Crystal & Space group & Case & Functional & Remark & Isotropic component of the ¹⁷⁷Hf hyperfine tensor [MHz] & ¹⁷⁷Hf anisotropic hyperfine parameter b (A∥ = a + 2b) [MHz] \\
\hline
monoclinic HfO2 & P2_1/c & In on the Hf site neighboring an O vacancy (In_{Hf}–V_{O}), charge +2, spin 1/2, on the O site with 3 Hf at a mean 2.08 Å, about C1 symmetry, nucleus: Hf with 7 O at 2.04 to 2.27 Å, 2.27 Å from the atom with the most spin & r²SCAN on HSE06 geometries & the isotropic part lacks core polarization & -16.8 & -0.66 \\